Simulation summary

1. R-phase BiFeO₃, Zr_Bi, 1 in 6: GGA-PBEsol lattice constant a 5.506 Å, lattice constant c 13.70 Å, mean distance from the doped site to its 6 nearest neighbours 2.133 Å, change in volume per atom -0.960 %
2. HfTiSi4 [C2/m]: GGA-PBEsol lattice constant a 15.61 Å, lattice constant b 3.592 Å, lattice constant c 7.195 Å, density 6.281 g/cm³, mean distance to the nearest neighbour 2.510 Å, β of the conventional cell 117.4 °